First-principles data

ordered AgGaSe1.5S0.5 (C2, monoclinic), (11-1) facet
functional: DFT (r2SCAN)
surface energy: 0.37 J/m²

AgAsMg (Pnma, orthorhombic), (210) facet
functional: DFT (r2SCAN)
surface energy: 0.60 J/m²